First-principles data

When triclinic ordered Li2BiAlSe1.5S2.5 (space group P1) is calculated with GGA-PBEsol, the directionally averaged hole effective mass (harmonic mean) is 0.935 m_e.
We ran r²SCAN on Zn5S3Se2 (space group R3m) (-2.25% uniaxial strain along [0001], other dimensions held) and found that its directionally averaged hole effective mass (harmonic mean) is 0.424 m_e, its E(ε) − E(0) is 4.907 meV/atom and its axial stress under uniaxial loading (tensile positive) is -3.220 GPa.
We ran r²SCAN on rhombohedral Sb6WO12 (space group R-3) (remark: doubtful) and found that its directionally averaged hole effective mass (harmonic mean) is 1.275 m_e.
We ran rVV10 on C2H8FN4O4P (space group Cc) (-0.5% uniaxial strain along [001]) (remark: doubtful) and found that its directionally averaged hole effective mass (harmonic mean) is 9.268 m_e.
When SnSSe (space group Pm) is calculated with r2SCAN+D3(BJ), the directionally averaged hole effective mass (harmonic mean) is 0.663 m_e.
When rhombohedral MgBe4SSe4 (space group R3m) (biaxial ε∥ = +1%, (10-10) plane) is calculated with EV93, the directionally averaged hole effective mass (harmonic mean) is 0.680 m_e.
When monoclinic GaLuO3 (space group P2/m) is calculated with HSE (remark: doubtful), the directionally averaged hole effective mass (harmonic mean) is 2.515 m_e.
We ran GGA-PBEsol on rhombohedral CsICl6 (space group R-3) (remark: doubtful: two programs disagree under PBEsol) and found that its directionally averaged hole effective mass (harmonic mean) is 2.082 m_e.
When GaBr2I (space group C2/m) (at 6 GPa) is calculated with rev-vdW-DF2, the directionally averaged hole effective mass (harmonic mean) is 0.893 m_e.
When tetragonal ordered Ba0.25Sr0.25Ca0.5Se2 (space group P422) is calculated with PBEsol+D3(BJ), the directionally averaged hole effective mass (harmonic mean) is 0.411 m_e.
We ran GGA-PBEsol on CsAlAsH (space group P3m1) (+0.8% biaxial strain in the (0001) plane) and found that its directionally averaged hole effective mass (harmonic mean) is 1.478 m_e, its E(ε) − E(0) is 0.843 meV/atom and its average in-plane stress (tensile positive) is 0.694 GPa.
We ran OFR2 on monoclinic C4H8N2O4 (space group C2/m) (+3.6% shear deformation between [100] and [010]) (remark: doubtful) and found that its directionally averaged hole effective mass (harmonic mean) is 5.912 m_e.
When monoclinic ordered GeSe0.25Te0.75 (space group Pm) (uniaxial ε_[100] = +1.6%, ε⊥ = 0) is calculated with rev-vdW-DF2, the directionally averaged hole effective mass (harmonic mean) is 0.174 m_e, the E(ε) − E(0) is 1.109 meV/atom and the axial stress under uniaxial loading (tensile positive) is 0.877 GPa.
When trigonal AlSiO3 (space group P-31m) (biaxial ε∥ = +0.5%, (0001) plane) is calculated with vdW-DF2, the directionally averaged hole effective mass (harmonic mean) is 0.942 m_e, the E(ε) − E(0) is 0.698 meV/atom and the average in-plane stress (tensile positive) is 1.887 GPa.
We ran MGGAC on cubic Xe (space group Im-3m) (+1.2% shear deformation between [001] and [110]) (remark: doubtful) and found that its directionally averaged hole effective mass (harmonic mean) is 2.360 m_e.
We ran TASK on cubic Ag2HfTeO6 (space group Fm-3m) (remark: doubtful) and found that its directionally averaged hole effective mass (harmonic mean) is 2.302 m_e.